First-principles data

According to r2SCAN+rVV10, NaCl-type SrO with 2 Mg substituted for Sr per 16 formula units (SG Cm, 1 SQS, stress = 0, pseudocubic a ≤ b ≤ c) (remark: this method missed its lab check) has a polar soft-mode frequency ω_SM along a of 58 cm^-1, a wavenumber of the soft transverse optical phonon polarised along b of 231 cm^-1, a soft-mode frequency along the c axis of 231 cm^-1, a fraction of the a-axis ionic permittivity due to the soft mode of 0.55, a relative contribution of the soft mode to the lattice dielectric constant along b of 0.14 and a relative contribution of the soft mode to the lattice dielectric constant along c of 0.14.
According to LDA, KTaO3 with the perovskite structure ((110) film at +2% biaxial strain, space group Cmm2, pseudocubic axes a ≤ b) (remark: the same calculation in r2SCAN+rVV10 missed its lab check; the cell is polar, so this may be a frozen ferroelectric's response; r2SCAN+rVV10 missed a lab check of how strain shifts anatase's soft mode; the soft mode is very sensitive to the pseudopotentials) has a polar soft-mode frequency ω_SM along a of 110 cm^-1, a wavenumber of the soft transverse optical phonon polarised along b of 110 cm^-1, a soft-mode frequency along the c axis of 187 cm^-1, a fraction of the a-axis ionic permittivity due to the soft mode of 0.52, a relative contribution of the soft mode to the lattice dielectric constant along b of 0.52 and a relative contribution of the soft mode to the lattice dielectric constant along c of 0.88.
According to PBEsol, 16-formula-unit rock-salt MgO supercell with 1 Sc_Mg and 1 N_O (minimum-energy configuration among those sampled, fully optimized, I4mm symmetry, a ≤ b ≤ c in pseudocubic notation) (remark: the same calculation in r2SCAN+rVV10 missed its lab check) has a polar soft-mode frequency ω_SM along a of 377 cm^-1, a wavenumber of the soft transverse optical phonon polarised along b of 377 cm^-1, a soft-mode frequency along the c axis of 353 cm^-1, a fraction of the a-axis ionic permittivity due to the soft mode of 0.60, a relative contribution of the soft mode to the lattice dielectric constant along b of 0.60 and a relative contribution of the soft mode to the lattice dielectric constant along c of 0.34.
According to r2SCAN+rVV10, rutile TiO2 with 2 Ga for Ti and 1 Mo for Ti in 16 formula units (lowest arrangement found, stress-free, space group Cm, the ideal rutile cell's axes a ≤ b) (remark: this method missed its lab check; functionals disagree on whether it's polar; the cell is polar, so this may be a frozen ferroelectric's response; undoped rutile TiO2 comes out much too soft) has a polar soft-mode frequency ω_SM along a of 61 cm^-1, a wavenumber of the soft transverse optical phonon polarised along b of 61 cm^-1, a soft-mode frequency along the c axis of 66 cm^-1, a fraction of the a-axis ionic permittivity due to the soft mode of 0.18, a relative contribution of the soft mode to the lattice dielectric constant along b of 0.18 and a relative contribution of the soft mode to the lattice dielectric constant along c of 0.32.
According to LDA, the Ruddlesden-Popper phase Ba4Ti3O10 (strained film, (001) orientation, +2% biaxial strain, space group Fmm2, axes per the ideal Ruddlesden–Popper cell, a ≤ b) (remark: the same calculation in r2SCAN+rVV10 missed its lab check; the cell is polar, so this may be a frozen ferroelectric's response; r2SCAN+rVV10 missed a lab check of how strain shifts anatase's soft mode) has a polar soft-mode frequency ω_SM along a of 153 cm^-1, a wavenumber of the soft transverse optical phonon polarised along b of 153 cm^-1, a soft-mode frequency along the c axis of 180 cm^-1, a fraction of the a-axis ionic permittivity due to the soft mode of 0.30, a relative contribution of the soft mode to the lattice dielectric constant along b of 0.30 and a relative contribution of the soft mode to the lattice dielectric constant along c of 0.24.
According to r2SCAN+rVV10, La/Sc co-doped CaTiO3 perovskite (1 La replacing Ca and 1 Sc replacing Ti per 8 f.u.) (space group P1, single quasi-random configuration, relaxed stress-free cell, referred to pseudocubic axes a ≤ b ≤ c) (remark: this method missed its lab check; the perovskite cell's tilts and polarity may come from its cation order; functionals disagree on how polar it is; the cell is polar, so this may be a frozen ferroelectric's response) has a polar soft-mode frequency ω_SM along a of 32 cm^-1, a wavenumber of the soft transverse optical phonon polarised along b of 81 cm^-1, a soft-mode frequency along the c axis of 104 cm^-1, a fraction of the a-axis ionic permittivity due to the soft mode of 0.84, a relative contribution of the soft mode to the lattice dielectric constant along b of 0.36 and a relative contribution of the soft mode to the lattice dielectric constant along c of 0.13.
According to PBEsol, rock-salt SrO with 4 Be for Sr in 16 formula units (one quasi-random cell, stress-free, space group P1, pseudocubic axes a ≤ b ≤ c) (remark: the same calculation in r2SCAN+rVV10 missed its lab check) has a polar soft-mode frequency ω_SM along a of 236 cm^-1, a wavenumber of the soft transverse optical phonon polarised along b of 236 cm^-1, a soft-mode frequency along the c axis of 169 cm^-1, a fraction of the a-axis ionic permittivity due to the soft mode of 0.09, a relative contribution of the soft mode to the lattice dielectric constant along b of 0.08 and a relative contribution of the soft mode to the lattice dielectric constant along c of 0.11.
At the r2SCAN+rVV10 level, rutile-structured TiO2 with Ti-site co-substitution of 1 Sc and 1 P per 16-f.u. supercell (most stable configuration found, relaxed to zero stress, Fmm2, undistorted rutile cell axes a ≤ b) (remark: this method missed its lab check; functionals disagree on whether it's polar; the cell is polar, so this may be a frozen ferroelectric's response; undoped rutile TiO2 comes out much too soft) shows a polar soft-mode frequency ω_SM along a of 44 cm^-1, a wavenumber of the soft transverse optical phonon polarised along b of 44 cm^-1, a soft-mode frequency along the c axis of 37 cm^-1, a fraction of the a-axis ionic permittivity due to the soft mode of 0.34, a relative contribution of the soft mode to the lattice dielectric constant along b of 0.34 and a relative contribution of the soft mode to the lattice dielectric constant along c of 0.71.
According to PBEsol, a (001)-stacked superlattice of perovskite-structured BaTiO3 and BaSnO3 (2 and 2 cation planes in turn, stress-free, space group Amm2, pseudocubic axes a ≤ b) (remark: the same calculation in r2SCAN+rVV10 missed its lab check; its symmetry isn't settled) has a polar soft-mode frequency ω_SM along a of 128 cm^-1, a wavenumber of the soft transverse optical phonon polarised along b of 128 cm^-1, a soft-mode frequency along the c axis of 137 cm^-1, a fraction of the a-axis ionic permittivity due to the soft mode of 0.10, a relative contribution of the soft mode to the lattice dielectric constant along b of 0.10 and a relative contribution of the soft mode to the lattice dielectric constant along c of 0.26.
According to LDA, anatase TiO2 with 1 La for Ti and 1 interstitial Li in 16 formula units (lowest arrangement found, stress-free, space group P1, the ideal anatase cell's axes a ≤ b) (remark: the same calculation in r2SCAN+rVV10 missed its lab check; the cell is polar, so this may be a frozen ferroelectric's response) has a polar soft-mode frequency ω_SM along a of 239 cm^-1, a wavenumber of the soft transverse optical phonon polarised along b of 232 cm^-1, a soft-mode frequency along the c axis of 313 cm^-1, a fraction of the a-axis ionic permittivity due to the soft mode of 0.38, a relative contribution of the soft mode to the lattice dielectric constant along b of 0.48 and a relative contribution of the soft mode to the lattice dielectric constant along c of 0.15.
At the PBEsol level, perovskite BaTiO3 with 1 Zn and 2 Nb both substituting for Ti per 8 formula units (minimum-energy configuration among those sampled, fully optimized, Cm symmetry, a ≤ b ≤ c in pseudocubic notation) (remark: the same calculation in r2SCAN+rVV10 missed its lab check; the cell is polar, so this may be a frozen ferroelectric's response) shows a polar soft-mode frequency ω_SM along a of 93 cm^-1, a wavenumber of the soft transverse optical phonon polarised along b of 126 cm^-1, a soft-mode frequency along the c axis of 126 cm^-1, a fraction of the a-axis ionic permittivity due to the soft mode of 0.27, a relative contribution of the soft mode to the lattice dielectric constant along b of 0.17 and a relative contribution of the soft mode to the lattice dielectric constant along c of 0.17.